DFT results

| formula | symmetry | theory | remark | result |
|---|---|---|---|---|
| HgCdSTe | R3m | Stillinger-Weber (force field) | - | shear modulus (Hill average) 20.77 GPa; Young's modulus (Hill average) 54.69 GPa; elastic constant C11 75.98 GPa; elastic constant C12 34.66 GPa; elastic constant C13 34.62 GPa; elastic constant C33 88.21 GPa |
| Ga3InSb5Ti | R3m, No. 160 | PET-OMat-S (machine-learned potential) | - | shear modulus (Hill average) 14.68 GPa; Young's modulus (Hill average) 39.37 GPa; elastic constant C11 62.47 GPa; elastic constant C12 26.11 GPa; elastic constant C13 30.09 GPa; elastic constant C33 75.54 GPa |
| GaAlAsBi | P3m1 | PET-OMAD-S (machine-learned potential) | - | shear modulus (Hill average) 19.97 GPa; Young's modulus (Hill average) 52.70 GPa; elastic constant C11 81.21 GPa; elastic constant C12 39.48 GPa; elastic constant C13 23.67 GPa; elastic constant C33 102.5 GPa |
| As4In6PSb | P3m1, No. 156 | PET-OMat-S (machine-learned potential) | - | shear modulus (Hill average) 22.22 GPa; Young's modulus (Hill average) 57.44 GPa; elastic constant C11 77.47 GPa; elastic constant C12 34.49 GPa; elastic constant C13 24.09 GPa; elastic constant C33 95.28 GPa |
| Cu2GeSeTe2 | Cmc21 | PET-OMat-S (machine-learned potential) | - | shear modulus (Hill average) 17.52 GPa; Young's modulus (Hill average) 47.21 GPa; highest zone-centre vibration of the computed cell 212.0 cm⁻¹; Poisson's ratio (Hill average) 0.347; longitudinal speed of sound in a polycrystal 3.616 km/s; transverse speed of sound in a polycrystal 1.749 km/s |
| Al6As5Sb | P3m1, No. 156 | PET-MAD-S 1.6 (machine-learned potential) | - | shear modulus (Hill average) 36.80 GPa; Young's modulus (Hill average) 92.97 GPa; elastic constant C11 117.8 GPa; elastic constant C12 44.41 GPa; elastic constant C13 30.87 GPa; elastic constant C33 141.4 GPa |
| NiP4Pt3Ru4 | P-43m, No. 215 | SevenNet-0 (machine-learned potential) | - | shear modulus (Hill average) 48.32 GPa; Young's modulus (Hill average) 136.1 GPa; elastic constant C11 328.2 GPa; elastic constant C12 207.7 GPa; elastic constant C44 41.67 GPa; Poisson's ratio (Hill average) 0.408 |
| K2NaZnF6 | I4/m | PET-MAD-S 1.6 (machine-learned potential) | doubtful | shear modulus (Hill average) 24.02 GPa; Young's modulus (Hill average) 61.89 GPa; elastic constant C11 79.40 GPa; elastic constant C12 40.07 GPa; elastic constant C13 26.91 GPa; elastic constant C33 92.20 GPa |
| Ni5Os | Cmmm, No. 65 | HSE06 | - | shear modulus (Hill average) 108.7 GPa; Young's modulus (Hill average) 283.9 GPa; Poisson's ratio (Hill average) 0.306; longitudinal speed of sound in a polycrystal 5.660 km/s; transverse speed of sound in a polycrystal 2.991 km/s; elastic Debye temperature 447.3 K |
| CdS2SeTeZn3 | Pmm2, No. 25 | GGA-PBEsol | - | shear modulus (Hill average) 25.16 GPa; Young's modulus (Hill average) 66.55 GPa; Poisson's ratio (Hill average) 0.323; longitudinal speed of sound in a polycrystal 4.320 km/s; transverse speed of sound in a polycrystal 2.211 km/s |
| AsGaGe | R-3m, No. 166 | GGA-PBEsol | - | shear modulus (Hill average) 42.66 GPa; Young's modulus (Hill average) 105.3 GPa; elastic constant C11 124.6 GPa; elastic constant C12 39.45 GPa; elastic constant C13 28.03 GPa; elastic constant C33 155.0 GPa |
| HfSi2Ta2Zr | I4mm, No. 107 | PET-OMAD-S (machine-learned potential) | - | shear modulus (Hill average) 47.00 GPa; Young's modulus (Hill average) 128.1 GPa; elastic constant C11 180.8 GPa; elastic constant C12 175.7 GPa; elastic constant C13 97.16 GPa; elastic constant C33 300.7 GPa |
| LiAlS2 | P-4m2 | GGA-PBEsol | - | shear modulus (Hill average) 21.26 GPa; Young's modulus (Hill average) 56.06 GPa; elastic constant C11 113.0 GPa; elastic constant C12 15.66 GPa; elastic constant C13 35.65 GPa |
| Hf2IrAg | P4/mmm | MACE-MPA-0 (machine-learned potential) | - | shear modulus (Hill average) 30.17 GPa; Young's modulus (Hill average) 84.91 GPa; elastic constant C11 227.0 GPa; elastic constant C12 100.0 GPa; elastic constant C13 140.6 GPa; elastic constant C33 160.0 GPa |
| Ac4AsPH4Br2 | C2/m | GGA-PBEsol | - | shear modulus (Hill average) 38.57 GPa; Young's modulus (Hill average) 94.05 GPa; highest zone-centre vibration of the computed cell 1016 cm⁻¹; energy of mixing from Ac2PH2Br and Ac2AsH2Br in the P-3m1 structure 1.349 meV/atom; Poisson's ratio (Hill average) 0.219; longitudinal speed of sound in a polycrystal 3.779 km/s |
| F6HgRbSc | P312, No. 149 | SevenNet-0 (machine-learned potential) | - | shear modulus (Hill average) 9.04 GPa; Young's modulus (Hill average) 24.06 GPa; elastic constant C11 49.47 GPa; elastic constant C12 32.44 GPa; elastic constant C13 12.30 GPa; elastic constant C33 24.82 GPa |
| Pb3Sn2S3Se2 | R3m | PET-MAD-S 1.6 (machine-learned potential) | - | shear modulus (Hill average) 25.16 GPa; Young's modulus (Hill average) 65.04 GPa; elastic constant C11 84.55 GPa; elastic constant C12 31.41 GPa; elastic constant C13 41.74 GPa; elastic constant C33 72.00 GPa |
| In3PdSr2 | Cm, No. 8 | PET-OMat-S (machine-learned potential) | - | shear modulus (Hill average) 15.60 GPa; Young's modulus (Hill average) 41.44 GPa; Poisson's ratio (Hill average) 0.328; longitudinal speed of sound in a polycrystal 3.160 km/s; transverse speed of sound in a polycrystal 1.599 km/s; elastic Debye temperature 174.9 K |
| Ba3SrCa2F6 | C2/m | GGA-PBEsol | - | shear modulus (Hill average) 17.16 GPa; Young's modulus (Hill average) 44.99 GPa; highest zone-centre vibration of the computed cell 299.9 cm⁻¹; energy of mixing from BaCaF2 and BaSrF2 in the R-3m structure 1.966 meV/atom; Poisson's ratio (Hill average) 0.311; longitudinal speed of sound in a polycrystal 4.130 km/s |
| InNbO4 | P2/c | GGA-PBEsol | - | shear modulus (Hill average) 64.87 GPa; Young's modulus (Hill average) 173.2 GPa; Poisson's ratio (Hill average) 0.335; longitudinal speed of sound in a polycrystal 6.468 km/s; transverse speed of sound in a polycrystal 3.225 km/s |
| ordered MnIn0.5Al0.5 | P4/mmm, No. 123 | HSE06 | doubtful | shear modulus (Hill average) 29.77 GPa; Young's modulus (Hill average) 77.10 GPa; elastic constant C11 119.6 GPa; elastic constant C12 29.99 GPa; elastic constant C13 45.51 GPa; elastic constant C33 85.10 GPa |
| CsInS2 | I-4m2 | SG4 | - | shear modulus (Hill average) 18.56 GPa; Young's modulus (Hill average) 46.94 GPa; elastic constant C11 74.86 GPa; elastic constant C12 7.13 GPa; elastic constant C13 20.31 GPa |
| MoN2Zn | P6_3/mmc, No. 194 | PET-MAD-S 1.6 (machine-learned potential) | - | shear modulus (Hill average) 129.6 GPa; Young's modulus (Hill average) 336.7 GPa; elastic constant C11 554.8 GPa; elastic constant C12 177.8 GPa; elastic constant C13 140.4 GPa; elastic constant C33 495.5 GPa |
| Br6In2NaY | R3, No. 146 | GGA-PBEsol | - | shear modulus (Hill average) 4.52 GPa; Young's modulus (Hill average) 12.35 GPa; elastic constant C11 25.98 GPa; elastic constant C12 19.08 GPa; elastic constant C13 11.85 GPa |